Formula	Theory	Work of separation per unit area [J/m^2]	Shortest interatomic distance across the interface [Å]	Interface dipole [eV]
tetragonal InGaSb2(100) [zincblende (110)]/cubic La2O3(110) junction	r2SCAN+rVV10	0.53	2.13	1.77